Ta₂Mo₂CoIrRh₂ (Pmmm, No. 47), 2/2 SL by DFT (r2SCAN) → density ρ 14.29 g/cm^3, mean nearest-neighbour distance 2.723 Å, lattice constant a 3.890 Å, cell length b 3.935 Å, lattice parameter c 15.34 Å, mean interatomic distance between iridium and its 12 nearest neighbouring atoms 2.767 Å
ZnSiSbAs (Pc), 2 + 2 superlattice by DFT-PBEsol (remark: doubtful) → harmonic average of the effective mass of holes over crystal directions 0.121 m_e